Calculated properties

Formula & Space group & Method & Result \\
\hline
Sr$_{4}$MnSn$_{3}$O$_{12}$ & Im-3m & r2SCAN+U & largest spin moment within a sphere 2.65 μB \\
Ag$_{2}$CuF$_{6}$ & P2$_{1}$/c & r2SCAN+U & largest spin moment within a sphere 0.76 μB; best other order less best altermagnet -3.5 meV per magnetic atom \\
SrFeNb2N4 & Cmcm & r²SCAN & largest spin moment within a sphere 2.35 μB \\
Ca$_{2}$AcRuO$_{6}$ & Pc & r²SCAN & largest spin moment within a sphere 1.59 μB; best other order less best altermagnet -1.3 meV per magnetic atom \\